formula  expt.  method  theoretical minimum vertical band gap [eV]
zinc-blende BeSe  smallest direct gap 5.5 eV (zincblende, direct gap at zone centre)  GW (G0W0 from PBEsol)  5.766